Calculations on a freestanding (111)-oriented Hf₀.₅Zr₀.₅O₂ thin film 5 cation layers thick, cut from the ferroelectric orthorhombic Pca2_1 phase (polarization along the c axis, alternating Hf/Zr layers, coverage of 4 HF per 45 Å² on each surface) with r2SCAN on r2SCAN+rVV10 geometries (remark: not checked against measurements) yield an energy of the uncleaved crystal above the bulk monoclinic phase (space group P21/c) of 54.6 meV per cation.

With HSE06 on r2SCAN+rVV10 geometries, we obtain for a freestanding (001)-oriented ZrO₂ thin film 5 cation layers thick, cut from the ferroelectric orthorhombic Pca2_1 phase (polar axis along c, clean surfaces, labeled by the as-cut polarization) (remark: not checked against measurements) an energy of the uncleaved crystal above the bulk monoclinic phase (space group P21/c) of 62.7 meV per cation.

With one-shot HSE06 on r2SCAN+rVV10 orbitals and geometries, we obtain for an unsupported 6-cation-layer HfO₂ (001) slab cleaved from the tetragonal P42/nmc phase (2 adsorbed HF per face per 25 Å² surface unit cell, indices based on a 3.6 × 3.6 × 5.2 Å unit cell) (remark: not checked against measurements) an energy of the uncleaved crystal above the bulk monoclinic phase (space group P21/c) of 155.5 meV per cation.